Calculated properties

compound; symmetry; functional; remark; energy of mixing from Ge3Sb2Se3Te3 and Ge3Sb2S3Te3 in the Cm structure [meV/atom]
Ge₃Sb₂Se₂STe₃; No. 8; DFT-LDA; doubtful: it includes the strain energy of another functional's geometry; 8.393